## zinc indium selenide (ZnIn2Se4) (space group I-4), neutral vacant indium site (Va_In) (site 2 of 2), under -1% of biaxial strain in the (001) plane, 35-atom cell, from the pure elements
PBEsol+D3(BJ) results
remark: doubtful: it includes the strain energy of another functional's geometry
defect formation energy: 3.55 eV

## BiSbS3 (space group P-1), neutral vacant antimony site (Va_Sb), 30-atom cell, from the pure elements
DFT (r2SCAN) results
remark: doubtful: it includes the strain energy of another functional's geometry
defect formation energy: 2.24 eV

## hexagonal gallium phosphide, neutral vacant phosphorus site (Va_P), 36-atom cell, Ga-rich
DFT-PBE results
remark: doubtful: it includes the strain energy of another functional's geometry
defect formation energy: 2.18 eV

## HfZrGe2O8 (space group I-4), neutral vacant germanium site (Va_Ge) (site 2 of 2), 24-atom cell, from the pure elements
DFT-PBE results
defect formation energy: 10.49 eV

## W4SSe7 (space group P3m1), neutral sulfur antisite on the tungsten site (S_W) (site 2 of 4), 36-atom cell, from the pure elements
DFT (LDA) results
remark: doubtful: it includes the strain energy of another functional's geometry
defect formation energy: 4.50 eV

## Sr6AlGaN6 (space group P-6), neutral vacant nitrogen site (Va_N) (next to 1 Ga), 28-atom cell, from the pure elements
SevenNet-0+D3(BJ) (machine-learned potential) results
defect formation energy: 1.16 eV

## BaC2N2S2 (space group C2/c), neutral vacant carbon site (Va_C), 28-atom cell, from the pure elements
PET-OMat-S (machine-learned potential) results
defect formation energy: 2.15 eV

## WMo3S8 (space group Pmm2), neutral vacant sulfur site (Va_S) (site 1 of 4), 24-atom cell, from the pure elements
DFT-PBE results
remark: doubtful: it includes the strain energy of another functional's geometry
defect formation energy: 2.70 eV

## InGaSbBi (space group R3m), neutral Sb vacancy, 28-atom cell, from the pure elements
r²SCAN+D4 results
remark: doubtful: it includes the strain energy of another functional's geometry
defect formation energy: 1.60 eV

## HfZr3O8 (space group Pmm2), neutral Li interstitial, 24-atom cell, from the pure elements
DFT-PBEsol results
defect formation energy: 1.70 eV

## K3AuGe4 (space group Pmmn), neutral Au vacancy, 32-atom cell, from the pure elements
PET-OMat-S (machine-learned potential) results
defect formation energy: 1.16 eV

## ZrSnS4 (space group Pc), neutral sulfur antisite on the tin site (S_Sn), 24-atom cell, from the pure elements
DFT-PBEsol results
defect formation energy: 2.18 eV